Simulation summary

Formula  Space group  Theory  Calculated density [g/cm³]  Energy above the lowest-energy combination of other phases [meV per atom]  Cohesive energy of the solid [eV/atom]  D(EF) [per eV per atom]
orthorhombic Sr3Pd2As3  Cmcm, orthorhombic  r2SCAN meta-GGA  5.90  28  3.88  0.27